{"compound": "orthorhombic Bi₃GeMoO₁₂V", "space_group": "#43", "method": "r2SCAN", "magnetic moment per atom [μ_B/atom]": 0.00}
{"compound": "LiYMg7Zn15N16", "space_group": "P3m1", "method": "r²SCANh", "atomic volume [Å³ per atom]": 10.9}
{"compound": "trigonal C₃GaLi₂", "space_group": "#164", "method": "r²SCAN+rVV10", "incompressibility [GPa]": 85}
{"compound": "Zr3Ta2BeGa3", "space_group": "P63/mcm", "system": "(11-20) surface", "method": "PBEsol", "electron work function [eV]": 4.19}
{"compound": "monoclinic Ag₂MgSSe₃Si", "space_group": "#8", "method": "r2SCAN", "formation energy [eV atom⁻¹]": -0.64}
{"compound": "hexagonal F₃La", "space_group": "#194", "system": "treated as non-magnetic", "method": "r2SCAN", "density ρ [g/cm³]": 5.93, "cohesive energy (E_coh) [eV atom⁻¹]": 6.12, "measured": "F3La (P-3c1): density = 5.94 g/cm³ (given as specific gravity), cohesive energy = 6.13 eV per atom (heats of formation)"}
{"compound": "monoclinic Al₂O₇Si₂", "space_group": "#15", "method": "HSE06", "formation energy [eV atom⁻¹]": -3.02, "measured": "Al2O7Si2 (phase not stated): formation enthalpy = -767.5 kcal/mol (298 K)"}
{"compound": "cubic O₈W₂Zr(210) slab", "space_group": "#198", "method": "band alignment in G0W0 (on r²SCAN's bands)", "remark": "a learned potential puts a cut that couldn't be used 0.22 J/m² lower", "G0W0 ionization potential [eV]": 9.81, "E_vac − E_CBM (G0W0, most stable face) [eV]": 3.80}
{"compound": "orthorhombic As₃In₄Sb", "space_group": "#31", "method": "r²SCAN+rVV10", "atomic volume [Å³ per atom]": 29.6}
{"compound": "triclinic O₆STe", "space_group": "#2", "method": "r²SCAN+D4", "formation energy [eV atom⁻¹]": -1.05}
{"compound": "BeGaBr3", "space_group": "P21/c", "method": "r2SCAN", "atomic volume [Å³ per atom]": 29.5}
{"compound": "trigonal Mg₂NTi₂(0001) slab", "space_group": "#164", "method": "r2SCAN", "E_surf [J/m2]": 0.85}